First-principles data

Cs2HgCl4 (space group P21) / r2SCAN meta-GGA (remark: doubtful) / hole mass (harmonic mean over directions) 1.455 m_e
Ga3LaPd (space group I-4m2) / DFT-LDA / lattice constant a 4.227 Å / lattice constant c 10.47 Å / density 8.069 g/cm³ / mean distance to the nearest neighbour 2.647 Å / shortest distance between two atoms 2.477 Å
ordered Ga0.25Al0.75As (space group Cm) / SevenNet-l3i5 (machine-learned potential) / volume 24 Å³ per atom
ordered InP0.5Sb0.5 (space group P3m1), (11-20) facet, 4.4 Å slab / DFT (PBE) / ionization energy 5.2 eV
AsIn4PSb2 (space group Pm) / DFT (PBE) / lattice constant a 7.754 Å / lattice constant b 4.510 Å / lattice constant c 7.789 Å
ordered Zr0.75Ti0.25Re2 (space group P3m1) / revTPSS (remark: doubtful: it includes the strain energy of another functional's geometry) / energy of mixing from ZrRe2 and TiRe2 in the P63/mmc structure 3.768 meV/atom
fcc Ir (space group Fm-3m), (001) surface, 5.8 Å film / DFT (PBEsol) / work function 5.5 eV; vs experiment: work function 5.67 eV (fcc, single crystal, (001) face)
BiSbTe3 (space group R3m), 2D form, 3L / DFT (PBE) (remark: doubtful) / electron affinity 4.4 eV
W2MoC3 (space group P-6m2), P substituting for C (next to 6 W), 1 in 12 / DFT (PBE) / density of states within about 0.4 eV of the Fermi level 0.172 states/eV per atom
AlCo3Fe2 (space group P-3m1) / EAM (force field) / bulk modulus 163 GPa
As4Be2GeSi (space group I-4) / r2SCAN meta-GGA / volume 19 Å³ per atom
Na2NbS6Ta (space group R3) / DFT (PBEsol) / hole mass (harmonic mean over directions) 0.781 m_e
HgS2SbSe, 2D form / HSE06@PBE / electron affinity 4.5 eV
dhcp Co (space group P6_3/mmc), Fe_Co defect (site 2 of 2), 25% Fe-doped / DFT-LDA / density of states within about 0.4 eV of the Fermi level 1.334 states/eV per atom / spin polarisation near the Fermi level -6.66 % / net spin moment of the cell 6.11 μB / largest spin moment on one atom 1.632 μB
ordered Mg0.5Zn0.5O (space group P4/mmm), Cu_Zn defect, -1.5% (001) epitaxial strain, dopant fraction 1/8 / r2SCAN+D4 (remark: doubtful: it includes the strain energy of another functional's geometry) / substitution energy 2.0 eV
CoNi3Ge2Si2 (space group Pm) / DFT (PBE) / lattice constant a 5.366 Å / lattice constant b 3.287 Å / lattice constant c 5.819 Å / density 7.061 g/cm³ / mean distance to the nearest neighbour 2.316 Å / mean distance from Co to its 10 nearest neighbours 2.525 Å